Computed values

crystal, space group, system, method, remark, formation energy [eV]
Au3Ni8Sc, R3m, "neutral Sc-on-Au antisite (next to 3 Au, 12 Ni and 1 Sc), 36-atom cell, from the pure elements", DFT-r2SCAN, doubtful: it includes the strain energy of another functional's geometry, -2.39
SnZnNbTi, Pmmm, "neutral Nb monovacancy, 32-atom cell, from the pure elements", DFT-PBEsol, -, 0.87
SnRh5, Cmmm, "neutral Rh monovacancy (site 3 of 3), 36-atom cell, Rh-rich", MACE-MPA-0 (machine-learned potential), -, 1.46
ordered LaCd0.5Zn0.5AsO, P-4m2, "neutral La monovacancy, 32-atom cell, from the pure elements", DFT-PBEsol, -, 8.00
CdBeSSe, P3m1, "neutral S monovacancy, 36-atom cell, from the pure elements", DFT (LDA), doubtful: it includes the strain energy of another functional's geometry, 3.45
Ba3SeO6, R-3, "neutral O vacancy, 30-atom cell, from the pure elements", MACE-MPA-0 (machine-learned potential), -, 2.57
Y3Sc5N8, C2/m, "neutral Sc interstitial, 32-atom cell, from the pure elements", DFT-HSE06, doubtful: it includes the strain energy of another functional's geometry, 6.02
In6Pd6Ca, C2/m, "neutral In monovacancy (14-fold site), 26-atom cell, from the pure elements", DFT-PBEsol, -, 1.89
ordered MoSe1.5Te0.5, Pm, "neutral Se monovacancy (site 1 of 3), 24-atom cell, from the pure elements", HSE06+D3(BJ), doubtful: it includes the strain energy of another functional's geometry, 4.04
W3TaS7Te, P1, "neutral S monovacancy (site 5 of 7), 24-atom cell, from the pure elements", HSE06+D3(BJ), doubtful: it includes the strain energy of another functional's geometry, 4.12
HfV2P, Cmcm, "neutral V vacancy, 24-atom cell, from the pure elements", DFT-PBEsol, -, 2.97
Lu5Ge3O, P6_3/mcm, "neutral Ge monovacancy, 36-atom cell, from the pure elements", DFT-PBEsol, -, 3.64